DFT results

Compound; Space group; Theory; Result
NaYMnWO6; Pc; HSE06; total magnetic moment per atom 0.0 μ_B/atom
rock-salt LiBr; Fm-3m; r²SCAN+rVV10; total magnetic moment per atom 0.0 μ_B/atom
(0001) YFe3 surface; #166; r2SCAN; electron work function 2.8 eV
chalcopyrite BeSiP2; -; LAK; average volume per atom 17 Å^3/atom